Relaxed structures from a DFT study of Rh on Si's site at the perfect screw dislocation in Si (Fd-3m)

They can include metastable forms and reference structures, such as a clean host or a free molecule. Learned potentials proposed many of the starting structures, and made any amorphous part.

The defect in the dipole's cell (RhSi575, charge +1), relaxed in r2SCAN:
576
Lattice="20.3435 -18.8596 1.9249 19.8426 18.8596 -1.9245 0 0 15.3992" pbc="T T T"
Si 28.891 9.811 -0.948
Si 13.274 8.981 -0.696
Si 26.659 9.062 -0.722
Si 13.273 6.621 -0.63
Si 15.496 9.779 -0.555
Si 24.408 13.005 -0.572
Si 17.761 5.878 -0.465
Si 24.442 5.92 -0.53
Si 19.98 6.68 -0.452
Si 19.969 9.039 -0.495
Si 22.192 9.84 -0.535
Si 15.489 12.138 -0.518
Si 22.184 12.201 -0.481
Si 17.71 12.935 -0.443
Si 17.791 3.521 -0.323
Si 17.68 15.292 -0.3
Si 19.896 16.102 -0.285
Si 13.569 -0.452 0.046
Si 15.733 0.364 -0.031
Si 39.045 0.376 0.027
Si 19.848 18.455 -0.03
Si 5.595 0.438 0.083
Si 28.809 0.487 0.296
Si 13.502 -2.812 0.359
Si 5.487 2.784 0.361
Si 34.527 3.463 0.405
Si 26.842 -2.735 0.487
Si 32.312 2.634 0.529
Si 11.316 -3.702 0.645
Si 7.717 3.511 0.607
Si 11.305 -6.022 0.722
Si 7.71 5.887 0.699
Si 29.131 -6.703 0.801
Si 30.02 6.661 0.859
Si 30.021 9.022 0.928
Si 9.052 -6.688 1.048
Si 9.924 6.657 1.043
Si 9.923 9.022 0.955
Si 31.331 -5.91 1.148
Si 27.779 5.965 1.188
Si 12.149 9.788 1.186
Si 25.546 9.844 1.244
Si 12.202 2.68 1.345
Si 27.782 3.633 1.276
Si 14.405 5.851 1.338
Si 25.542 12.21 1.305
Si 31.122 -3.564 1.357
Si 6.759 -2.666 1.381
Si 16.627 6.648 1.435
Si 23.326 6.7 1.406
Si 16.619 9.007 1.385
Si 23.318 9.06 1.373
Si 18.84 9.806 1.429
Si 14.36 12.926 1.391
Si 4.54 -3.489 1.506
Si 25.581 2.776 1.529
Si 14.421 3.49 1.488
Si 21.105 5.901 1.478
Si 18.83 12.164 1.476
Si 21.049 12.965 1.465
Si 33.416 -2.825 1.597
Si 10.284 -0.55 1.603
Si 18.918 2.735 1.634
Si 21.131 3.542 1.614
Si 21.019 15.321 1.611
Si 25.523 0.417 1.847
Si 33.425 -0.475 1.864
Si 23.355 -0.39 1.91
Si 35.663 0.342 1.94
Si 2.195 0.414 1.914
Si 12.402 0.355 1.881
Si 18.991 0.382 1.901
Si 16.783 -0.43 1.951
Si 6.675 -0.34 2.031
Si 19.155 -16.128 2.195
Si 21.366 -15.313 2.21
Si 21.294 -3.54 2.198
Si 16.833 -2.785 2.183
Si 23.511 -2.735 2.239
Si 21.348 -12.955 2.339
Si 19.091 -6.7 2.335
Si 21.31 -5.896 2.341
Si 14.62 -3.589 2.289
Si 35.649 2.693 2.284
Si 4.364 3.577 2.286
Si 16.882 -12.225 2.382
Si 23.566 -12.153 2.408
Si 16.877 -9.864 2.429
Si 23.566 -9.793 2.435
Si 19.098 -9.059 2.383
Si 14.63 -5.946 2.422
Si 28.154 -3.522 2.407
Si 14.659 -13.031 2.476
Si 25.786 -6.634 2.485
Si 10.151 -2.774 2.512
Si 12.414 -9.095 2.629
Si 25.784 -8.989 2.565
Si 12.415 -6.745 2.633
Si 31.169 3.464 2.575
Si 28.015 -5.868 2.655
Si 8.813 2.869 2.652
Si 31.154 5.833 2.708
Si 28.892 0.406 2.852
Si 8.709 0.562 2.931
Si 28.894 9.823 2.906
Si 7.932 -5.869 3.038
Si 11.057 5.853 3.034
Si 32.481 -6.714 3.09
Rh 30.12 -2.513 3.147
Si 28.948 2.762 3.102
Si 26.665 9.062 3.146
Si 7.943 -3.499 3.157
Si 11.059 3.486 3.179
Si 13.278 6.645 3.223
Si 26.672 6.7 3.161
Si 13.268 9.01 3.151
Si 24.446 5.921 3.326
Si 15.495 9.789 3.293
Si 22.189 9.833 3.311
Si 15.483 12.148 3.325
Si 24.404 12.995 3.266
Si 17.754 5.87 3.381
Si 19.975 6.673 3.393
Si 19.966 9.033 3.351
Si 22.182 12.193 3.364
Si 17.705 12.943 3.407
Si 34.664 -3.575 3.465
Si 3.387 -2.721 3.486
Si 15.562 2.7 3.468
Si 17.779 3.511 3.521
Si 24.469 3.562 3.454
Si 17.674 15.3 3.546
Si 36.89 -2.785 3.558
Si 22.255 2.761 3.557
Si 19.89 16.105 3.568
Si 26.804 -0.372 3.704
Si 3.241 -0.379 3.829
Si 36.867 -0.431 3.804
Si 15.604 0.356 3.826
Si 22.304 0.408 3.824
Si 39.075 0.382 3.847
Si 19.83 18.457 3.841
Si 13.379 -0.459 3.927
Si 20.111 -0.404 3.852
Si 5.406 0.437 3.901
Si 32.517 0.397 3.924
Si 22.498 -16.093 4.109
Si 17.959 -3.569 4.121
Si 20.173 -2.758 4.095
Si 18.025 -15.354 4.151
Si 24.724 -3.491 4.194
Si 13.488 -2.804 4.207
Si 5.475 2.797 4.212
Si 18.008 -12.993 4.287
Si 24.694 -12.925 4.335
Si 20.228 -12.184 4.272
Si 20.225 -9.822 4.309
Si 22.447 -9.017 4.346
Si 15.756 -6.727 4.333
Si 22.448 -6.655 4.287
Si 17.975 -5.926 4.255
Si 26.999 -2.7 4.268
Si 34.536 3.502 4.272
Si 13.541 -12.249 4.447
Si 15.758 -9.086 4.37
Si 24.673 -5.852 4.375
Si 30.467 -0.549 4.391
Si 32.317 2.711 4.428
Si 26.916 -12.136 4.502
Si 13.539 -9.893 4.508
Si 26.921 -9.777 4.507
Si 11.255 -3.528 4.459
Si 7.66 3.691 4.491
Si 29.16 -6.638 4.645
Si 11.264 -5.903 4.557
Si 7.673 6.012 4.561
Si 29.147 -9.006 4.746
Si 30.025 6.643 4.698
Si 9.93 9.047 4.797
Si 30.02 9.008 4.77
Si 9.048 -6.671 4.905
Si 31.372 -5.834 4.943
Si 31.33 -3.453 4.93
Si 9.923 6.685 4.883
Si 27.815 5.857 5.033
Si 12.144 9.839 5.03
Si 27.839 3.474 5.129
Si 25.532 9.864 5.088
Si 6.768 -2.697 5.2
Si 12.212 2.648 5.221
Si 14.404 5.837 5.182
Si 16.619 9.004 5.23
Si 23.312 9.061 5.222
Si 25.528 12.221 5.156
Si 14.367 12.937 5.244
Si 4.546 -3.506 5.342
Si 14.429 3.473 5.341
Si 21.098 5.903 5.326
Si 16.627 6.643 5.283
Si 23.318 6.701 5.253
Si 18.843 9.805 5.276
Si 18.834 12.164 5.32
Si 21.056 12.968 5.312
Si 33.564 -2.781 5.403
Si 25.601 2.767 5.374
Si 8.689 0.534 5.452
Si 18.91 2.736 5.477
Si 21.123 3.546 5.457
Si 21.03 15.326 5.456
Si 6.571 -0.372 5.734
Si 23.487 -0.38 5.747
Si 33.688 -0.429 5.744
Si 18.971 0.382 5.724
Si 25.719 0.42 5.65
Si 16.781 -0.434 5.752
Si 2.194 0.412 5.811
Si 35.847 0.378 5.796
Si 12.298 0.323 5.874
Si 19.167 -16.126 6.038
Si 21.326 -3.528 6.039
Si 16.826 -2.786 6.021
Si 21.379 -15.315 6.054
Si 14.615 -3.594 6.132
Si 23.557 -2.726 6.07
Si 35.688 2.715 6.128
Si 4.359 3.574 6.142
Si 21.359 -12.956 6.185
Si 16.892 -12.205 6.235
Si 19.106 -9.047 6.235
Si 19.101 -6.689 6.188
Si 21.322 -5.885 6.191
Si 14.672 -13.004 6.338
Si 23.577 -12.152 6.257
Si 16.885 -9.849 6.281
Si 23.574 -9.793 6.283
Si 25.803 -6.64 6.338
Si 14.63 -5.95 6.262
Si 25.8 -9.004 6.412
Si 12.406 -6.735 6.434
Si 28.056 -3.478 6.372
Si 8.821 2.758 6.358
Si 12.408 -9.093 6.451
Si 28.027 -5.847 6.517
Si 10.159 -2.884 6.504
Si 31.135 3.487 6.466
Si 31.141 5.854 6.572
Si 28.891 9.81 6.748
Si 10.264 -0.578 6.779
Si 30.405 -0.537 6.827
Si 32.473 -6.645 6.933
Si 7.914 -5.865 6.895
Si 30.298 -2.857 6.934
Si 11.04 5.854 6.87
Si 7.91 -3.499 7.036
Si 11.028 3.484 6.997
Si 26.662 6.711 6.957
Si 13.27 8.996 6.975
Si 26.658 9.063 6.966
Si 28.924 2.76 7.102
Si 13.271 6.633 7.055
Si 15.495 9.781 7.139
Si 24.406 13.004 7.126
Si 17.761 5.878 7.232
Si 24.445 5.917 7.163
Si 19.98 6.68 7.245
Si 19.968 9.039 7.203
Si 22.192 9.839 7.163
Si 15.49 12.14 7.17
Si 22.182 12.2 7.217
Si 34.695 -3.57 7.313
Si 3.406 -2.723 7.327
Si 15.58 2.708 7.325
Si 24.464 3.558 7.291
Si 17.712 12.935 7.254
Si 36.909 -2.778 7.422
Si 22.248 2.761 7.394
Si 17.791 3.522 7.374
Si 17.693 15.291 7.397
Si 19.904 16.101 7.416
Si 32.446 0.346 7.643
Si 22.299 0.405 7.622
Si 13.568 -0.452 7.744
Si 3.37 -0.379 7.686
Si 20.09 -0.403 7.674
Si 26.686 -0.372 7.708
Si 36.884 -0.429 7.707
Si 15.733 0.364 7.666
Si 39.069 0.387 7.724
Si 19.855 18.454 7.671
Si 5.594 0.438 7.781
Si 20.172 -2.756 7.928
Si 22.492 -16.092 7.968
Si 18.052 -15.332 7.997
Si 17.955 -3.562 7.961
Si 18.023 -12.978 8.134
Si 20.24 -12.176 8.118
Si 22.448 -6.658 8.137
Si 17.969 -5.92 8.102
Si 24.663 -3.499 8.071
Si 13.501 -2.812 8.057
Si 28.785 0.559 8.06
Si 5.487 2.784 8.059
Si 34.54 3.484 8.11
Si 24.693 -12.928 8.193
Si 20.231 -9.819 8.157
Si 15.755 -9.08 8.221
Si 22.451 -9.016 8.194
Si 15.748 -6.722 8.184
Si 24.669 -5.858 8.224
Si 26.885 -2.699 8.204
Si 32.325 2.668 8.248
Si 13.532 -12.227 8.301
Si 11.315 -3.703 8.342
Si 7.718 3.51 8.305
Si 26.908 -12.125 8.399
Si 13.527 -9.863 8.356
Si 26.913 -9.774 8.384
Si 11.304 -6.023 8.42
Si 7.711 5.885 8.396
Si 29.15 -6.66 8.511
Si 29.146 -9.024 8.601
Si 30.019 6.673 8.559
Si 30.022 9.031 8.628
Si 9.052 -6.689 8.745
Si 9.924 6.655 8.739
Si 9.925 9.018 8.651
Si 31.365 -5.893 8.865
Si 27.765 6.008 8.88
Si 12.159 9.762 8.877
Si 25.546 9.841 8.939
Si 31.362 -3.527 8.976
Si 12.202 2.68 9.041
Si 27.758 3.691 8.962
Si 14.403 5.856 9.028
Si 25.542 12.208 9.002
Si 6.755 -2.668 9.081
Si 16.627 6.649 9.132
Si 23.327 6.698 9.101
Si 16.616 9.008 9.082
Si 23.317 9.059 9.07
Si 18.839 9.806 9.128
Si 14.375 12.912 9.093
Si 4.535 -3.491 9.206
Si 25.574 2.792 9.228
Si 14.42 3.494 9.182
Si 21.106 5.901 9.175
Si 18.826 12.164 9.176
Si 21.046 12.963 9.166
Si 33.587 -2.798 9.254
Si 10.283 -0.551 9.302
Si 18.918 2.736 9.33
Si 21.132 3.542 9.308
Si 21.012 15.319 9.32
Si 25.506 0.432 9.537
Si 33.509 -0.454 9.566
Si 16.783 -0.429 9.648
Si 23.342 -0.381 9.608
Si 2.199 0.412 9.615
Si 12.402 0.355 9.578
Si 18.991 0.383 9.596
Si 35.723 0.362 9.641
Si 6.672 -0.342 9.73
Si 19.165 -16.12 9.894
Si 21.374 -15.306 9.909
Si 21.283 -3.538 9.892
Si 16.835 -2.784 9.875
Si 23.492 -2.725 9.93
Si 21.354 -12.95 10.038
Si 19.093 -6.697 10.033
Si 21.311 -5.893 10.038
Si 14.621 -3.587 9.985
Si 35.666 2.707 9.985
Si 4.363 3.572 9.986
Si 16.89 -12.215 10.083
Si 23.571 -12.147 10.107
Si 16.881 -9.857 10.129
Si 23.571 -9.788 10.135
Si 19.102 -9.055 10.082
Si 14.631 -5.943 10.12
Si 14.668 -13.016 10.178
Si 25.795 -6.624 10.193
Si 28.047 -3.489 10.248
Si 10.151 -2.775 10.211
Si 12.415 -9.089 10.329
Si 25.789 -8.98 10.267
Si 12.416 -6.741 10.332
Si 31.161 3.489 10.282
Si 28.03 -5.857 10.378
Si 8.812 2.866 10.351
Si 31.155 5.852 10.411
Si 28.797 0.576 10.55
Si 8.707 0.56 10.63
Si 28.893 9.828 10.607
Si 7.931 -5.87 10.736
Si 11.058 5.847 10.73
Si 32.507 -6.752 10.784
Si 28.911 2.88 10.809
Si 26.662 9.072 10.849
Si 7.942 -3.5 10.856
Si 30.249 -2.767 10.909
Si 11.059 3.482 10.877
Si 13.28 6.634 10.921
Si 26.665 6.714 10.866
Si 13.273 8.994 10.852
Si 24.442 5.928 11.027
Si 15.496 9.783 10.997
Si 22.189 9.832 11.01
Si 15.483 12.142 11.036
Si 24.405 12.991 10.966
Si 17.754 5.871 11.079
Si 19.976 6.673 11.091
Si 19.966 9.032 11.051
Si 22.182 12.192 11.064
Si 17.703 12.939 11.112
Si 34.708 -3.593 11.17
Si 3.382 -2.725 11.191
Si 15.562 2.704 11.166
Si 17.78 3.512 11.219
Si 24.462 3.571 11.155
Si 36.918 -2.788 11.267
Si 22.25 2.767 11.256
Si 17.659 15.296 11.271
Si 19.879 16.101 11.281
Si 26.762 -0.338 11.416
Si 3.239 -0.383 11.532
Si 36.885 -0.434 11.513
Si 15.605 0.359 11.524
Si 22.295 0.415 11.525
Si 13.38 -0.457 11.626
Si 20.104 -0.401 11.551
Si 5.403 0.431 11.602
Si 32.503 0.357 11.591
Si 39.088 0.38 11.552
Si 19.826 18.453 11.551
Si 22.498 -16.096 11.809
Si 17.95 -3.567 11.817
Si 20.159 -2.755 11.789
Si 30.383 -0.553 11.847
Si 18.038 -15.344 11.852
Si 24.635 -3.488 11.912
Si 13.49 -2.802 11.905
Si 5.472 2.791 11.912
Si 18.013 -12.987 11.987
Si 24.69 -12.933 12.034
Si 20.232 -12.181 11.972
Si 20.225 -9.822 12.008
Si 22.445 -9.018 12.046
Si 15.756 -6.725 12.032
Si 22.44 -6.658 11.986
Si 17.973 -5.924 11.953
Si 26.849 -2.669 12.023
Si 34.524 3.486 11.968
Si 13.544 -12.24 12.148
Si 15.759 -9.083 12.07
Si 24.66 -5.851 12.076
Si 32.303 2.681 12.114
Si 26.911 -12.15 12.2
Si 13.541 -9.886 12.208
Si 26.911 -9.796 12.206
Si 11.257 -3.526 12.157
Si 7.656 3.682 12.192
Si 11.265 -5.901 12.257
Si 7.669 6.001 12.262
Si 29.138 -9.045 12.449
Si 29.145 -6.687 12.363
Si 30.022 6.651 12.401
Si 9.927 9.018 12.501
Si 30.019 9.014 12.472
Si 9.048 -6.668 12.605
Si 9.92 6.663 12.585
Si 31.395 -6.024 12.691
Si 27.806 5.883 12.747
Si 31.401 -3.708 12.767
Si 12.152 9.775 12.753
Si 25.532 9.863 12.795
Si 6.768 -2.7 12.9
Si 12.212 2.649 12.922
Si 27.82 3.509 12.853
Si 14.405 5.837 12.887
Si 16.62 9.002 12.934
Si 23.311 9.063 12.923
Si 25.529 12.22 12.859
Si 4.547 -3.509 13.044
Si 14.43 3.472 13.042
Si 21.097 5.905 13.027
Si 16.628 6.641 12.985
Si 23.317 6.703 12.956
Si 18.843 9.803 12.978
Si 18.834 12.163 13.024
Si 14.357 12.919 12.957
Si 21.056 12.967 13.013
Si 33.579 -2.819 13.096
Si 25.588 2.781 13.082
Si 8.688 0.531 13.152
Si 18.908 2.738 13.178
Si 21.121 3.548 13.16
Si 21.031 15.326 13.16
Si 33.658 -0.46 13.423
Si 6.571 -0.375 13.435
Si 18.97 0.384 13.426
Si 25.695 0.436 13.369
Si 16.779 -0.432 13.452
Si 23.467 -0.374 13.452
Si 2.191 0.407 13.517
Si 35.824 0.354 13.49
Si 12.299 0.323 13.574
Si 19.17 -16.127 13.739
Si 21.283 -3.53 13.744
Si 16.825 -2.784 13.722
Si 21.379 -15.318 13.755
Si 14.614 -3.593 13.832
Si 23.494 -2.72 13.784
Si 35.677 2.697 13.824
Si 4.355 3.567 13.843
Si 21.356 -12.961 13.886
Si 16.886 -12.214 13.935
Si 19.101 -9.053 13.935
Si 19.093 -6.694 13.887
Si 21.311 -5.889 13.89
Si 14.665 -13.016 14.037
Si 23.573 -12.159 13.957
Si 16.88 -9.855 13.981
Si 23.566 -9.802 13.983
Si 25.784 -6.658 14.034
Si 14.631 -5.949 13.962
Si 27.997 -3.504 14.044
Si 25.79 -9.02 14.11
Si 12.407 -6.732 14.135
Si 8.821 2.756 14.06
Si 12.408 -9.09 14.152
Si 28.004 -5.873 14.216
Si 10.162 -2.884 14.204
Si 31.129 3.473 14.154
Si 31.138 5.844 14.267
Si 30.368 -0.621 14.359
Si 10.265 -0.578 14.48
Si 7.915 -5.865 14.597
Si 30.239 -2.932 14.613
Si 11.04 5.848 14.576
Si 32.487 -6.733 14.681
Si 7.913 -3.499 14.736
Si 11.028 3.48 14.701
Si 26.663 6.708 14.678
Si 28.928 2.725 14.792
Si 3.407 -2.725 15.029
Si 15.58 2.708 15.028
Si 24.46 3.563 15.002
Si 34.622 -3.589 15.064
Si 36.857 -2.791 15.144
Si 22.245 2.763 15.099
Si 32.386 0.304 15.293
Si 22.295 0.407 15.333
Si 3.372 -0.38 15.388
Si 20.086 -0.403 15.379
Si 26.68 -0.395 15.406
Si 36.851 -0.439 15.414
Si 20.16 -2.756 15.642
Si 22.488 -16.097 15.67
Si 18.042 -15.345 15.695
Si 17.946 -3.563 15.667
Si 18.015 -12.988 15.834
Si 20.232 -12.184 15.818
Si 22.434 -6.668 15.835
Si 17.966 -5.922 15.804
Si 24.626 -3.516 15.751
Si 24.687 -12.936 15.894
Si 20.224 -9.827 15.857
Si 15.753 -9.084 15.921
Si 22.443 -9.026 15.894
Si 15.746 -6.725 15.884
Si 24.652 -5.872 15.919
Si 13.527 -12.235 16
Si 26.9 -12.139 16.099
Si 13.524 -9.869 16.056
Si 26.902 -9.79 16.082
Si 29.134 -9.056 16.298
